Task: estimate the PBE+D3 result for a two-dimensional structure of Sb2SSeTe (space group P2_1/m) (1-layer).
Answer: effective mass of electrons 0.14 m0